DFT results

Calculations on a (010)-oriented slab of CaPtGa2 (thickness: approx. 10 Å) with optB88-vdW yield a density of states within about 0.2 eV of the Fermi energy of 0.529 states/eV per atom. With DFT (PBEsol), we obtain for YScAgCu (F-43m, No. 216) a calculated band gap of 0.00 eV. Calculations on Li replacing Ga (Li(Ga)) in ordered Fe2Ga0.5Al2.5 (P4/mmm, No. 123) (1 in every 4 substituted) with DFT (PBEsol) (remark: doubtful) yield a total magnetic moment per cell of 6.574 μ_B. With DFT (r2SCAN), we obtain for a neutral Mg vacancy in Na3Mg2BiO6 (C2/m) (36-atom cell) an average outward movement of the atoms coordinating the defect site of 0.182 Å and a maximum change in position of a host atom of 0.204 Å. Calculations on a (100)-oriented slab of Au3Sn4 (approximately 8 Å thick, indexed in the ordered unit cell, with Ge on the outermost Sn sites) with DFT (PBEsol) (remark: doubtful) yield a WF of 4.38 eV. Calculations on Pd3Au3Cu2 (Immm, No. 71) with vdW-DF3-opt2 (remark: doubtful: it includes the strain energy of another functional's geometry) yield an E_form of -0.12 eV atom⁻¹. Calculations on the (101) surface of Mg2Sc2Ir4B (I4/mmm) (18.7 Å film) with optB88-vdW yield a density of states within about 0.2 eV of the Fermi energy of 0.246 states/eV per atom. Calculations on Y replacing Nb (Y(Nb)) in NbAu2 (P6/mmm, No. 191) (1 in every 9 substituted) with hybrid DFT (HSE06) (remark: doubtful) yield a ΔE_sub of -1.94 eV. Calculations on the (001) surface of TaO2 (P21/c) (5.1 Å film) with DFT (PBEsol) yield a CBM depth below vacuum of 3.93 eV. Calculations on Cl replacing O (Cl(O)) in Y5Ge3O (P6_3/mcm, No. 193) (1 in every 4 substituted) with DFT (PBEsol) yield a density of states within about 0.4 eV of the Fermi energy of 0.480 states/eV per atom. With r2SCAN+rVV10, we obtain for ordered MoS0.5SeTe0.5 (Cm, No. 8) a me* of 0.59 m₀. Calculations on the (110) AuAgSb surface (F-43m, No. 216) (13.6 Å slab) with DFT (r2SCAN) yield a calculated band gap of 0.00 eV. With hybrid DFT (HSE06), we obtain for ordered Na0.5Li0.5VSe0.25S1.75 (Cm, No. 8) a calculated band gap of 0.73 eV. With HSE03+SOC, we obtain for the (010) TaNbMoP3 surface (Cm, No. 8) (9.8 Å slab) a WF of 4.27 eV. Calculations on a neutral vacancy on the C sublattice (V(C)) (next to 3 Mo and 1 Si) in MoSiC2 (R3m, No. 160) (32-atom cell, chemical potentials of the pure elements) with TM (remark: doubtful: it includes the strain energy of another functional's geometry) yield a ΔEf of 0.80 eV. Calculations on the (110) AuAg4 surface (I4/mmm, No. 139) (8.1 Å slab) with DFT (r2SCAN) yield an E_surf of 1.04 J/m². With rev-vdW-DF2, we obtain for PtSeTe (P-3m1, No. 164) a calculated band gap of 0.00 eV. With vdW-DF-C09, we obtain for the (110) Sc4ZrZn surface (P4/mmm, No. 123) (9.1 Å slab) a WF of 2.62 eV. Calculations on the (110) HfCrFeAl surface (F-43m, No. 216) (4.3 Å slab) with PBEsol+DMFT yield a maximum long-time d-shell magnetic moment in the paramagnetic phase of 3.194 μ_B and a highest instantaneous on-site magnetic moment of the d electrons of 3.502 μ_B. Calculations on LaCoAl (Pbcm, No. 57) with DFT (PBEsol) yield a density of states within about 0.4 eV of the Fermi energy of 0.781 states/eV per atom. Calculations on F replacing B (F(B)) (site 2 of 6) in Na3B20 (P2/m, No. 10) (1 in every 40 substituted) with SG4 (remark: doubtful: it includes the strain energy of another functional's geometry) yield a ΔE_sub of 0.82 eV. Calculations on the (110) TiPt2Al surface (P4/mmm, No. 123) (6.0 Å slab) with DFT (PBEsol) yield an E_surf of 2.00 J/m². Calculations on the (110) TiTaWAl surface (F-43m, No. 216) (9.0 Å slab) with r2SCAN+SOC yield an E_surf of 2.40 J/m². With DFT (PBEsol), we obtain for ordered Mg0.2Cd0.8Se0.2Te0.8 (Cm, No. 8) an E_form of -0.50 eV atom⁻¹.